| Compound | Theory | Remark | Result |
|---|---|---|---|
| isolated Au(ads) on biaxially strained Ag(111) (ε = −1.5%, compressive) | transition-state theory on PBEsol with r2SCAN+rVV10's prefactor | not checked against measurements | per-path rate constant for hopping in the lowest-barrier direction at 25 °C 5.3e+10 s⁻¹ |
| one Ta atom adsorbed on the Al(111) slab with an applied equibiaxial tensile strain of 1.5% | transition-state theory on r2SCAN+rVV10 | not checked against measurements; the adatom is metastable, as it's lower once it enters or rearranges the surface | per-path rate constant for hopping in the lowest-barrier direction at 25 °C 3.2e+08 s⁻¹; per-path rate constant for hopping in the lowest-barrier direction at 100 °C 1.9e+09 s⁻¹; per-path rate constant for hopping in the lowest-barrier direction at 250 °C 1.4e+10 s⁻¹; per-path rate constant for hopping in the lowest-barrier direction at 400 °C 4.4e+10 s⁻¹ |